At the PBEsol level, ordered AlAs₀.₅Sb₀.₅ (P-4m2, No. 115) shows a lowest zone-centre optic mode frequency (negative when imaginary) of 74.18 cm^-1.

According to MACE-MPA-0 (machine-learned potential), Mg₃STe₂ (P-3m1, No. 164) has a lowest zone-centre optic mode frequency (negative when imaginary) of 56.86 cm^-1.

At the PBE level, a 2D slab of boron nitride (both in-plane lattice constants changed by +3%) shows a lowest zone-centre optic mode frequency (negative when imaginary) of 805.7 cm^-1.

At the PET-MAD-S 1.6 (machine-learned potential) level, 2H-Si₀.₅Ge₀.₅ (-1.5% [1-100] uniaxial strain) shows a lowest zone-centre optic mode frequency (negative when imaginary) of 81.98 cm^-1.

At the PET-OMAD-S (machine-learned potential) level, rubidium tetrachloroplatinate (P4/mmm, No. 123) (constrained to the Cs₂PtCl₄ lattice) shows a lowest zone-centre optic mode frequency (negative when imaginary) of 43.12 cm^-1.

According to CHGNet 0.3.0 (machine-learned potential), beta-molybdenum digermanide (I4/mmm, No. 139) (+1% (001) biaxial strain, out-of-plane dimension fixed) has a lowest zone-centre optic mode frequency (negative when imaginary) of -27.13 cm^-1.

According to Tersoff (force field), α-cristobalite silicon dioxide (+2% [001] uniaxial strain) has a lowest zone-centre optic mode frequency (negative when imaginary) of -41.61 cm^-1.

According to SevenNet-0 (machine-learned potential), yttrium niobate (P-4m2, No. 115) has a lowest zone-centre optic mode frequency (negative when imaginary) of -138.8 cm^-1.

At the PET-OMat-S (machine-learned potential) level, Ag₃Zn (R-3m, No. 166) shows a lowest zone-centre optic mode frequency (negative when imaginary) of 44.85 cm^-1.

At the PET-OMat-S (machine-learned potential) level, Nb₂Mo₃Co₃ (Amm2, No. 38) shows a lowest zone-centre optic mode frequency (negative when imaginary) of -65.55 cm^-1.

According to PBEsol, PtIn2 (Fm-3m) (at 4 GPa) has a lowest zone-centre optic mode frequency (negative when imaginary) of 149.1 cm^-1.

At the MACE-MPA-0 (machine-learned potential) level, akimotoite (magnesium metasilicate) (R-3, No. 148) (+3% (0001) biaxial strain, out-of-plane dimension fixed) shows a lowest zone-centre optic mode frequency (negative when imaginary) of 243.3 cm^-1.

At the PBE level, Na6SbBi (P-6m2) (+1% uniaxial strain along [1-100]) shows a lowest zone-centre optic mode frequency (negative when imaginary) of 36.62 cm^-1.

At the optB88-vdW level, GaBAs2 (P-4m2) shows a lowest zone-centre optic mode frequency (negative when imaginary) of 122.6 cm^-1.

According to PBE, Cs₂PdC₂ (P-3m1, No. 164) has a lowest zone-centre optic mode frequency (negative when imaginary) of 25.49 cm^-1.

According to PET-MAD-S 1.6 (machine-learned potential), Ta2N2PCl (Pc) has a lowest zone-centre optic mode frequency (negative when imaginary) of 85.00 cm^-1.